DFT results

Compound & Case & Method & Remark & μ(Be) at the saddle point, lowest-barrier hop [μ_B] & d$_{min}$(Be–X), X = any atom, at the lowest-energy-barrier saddle point [Å] \\
\hline
Be_i in amorphous Zr$_{41}$Si$_{11}$N$_{48}$ & atom relaxed after insertion at the largest voids, unweighted mean over sites & DFT (r2SCAN) & a learned potential made the glass & 0 & 1.65 \\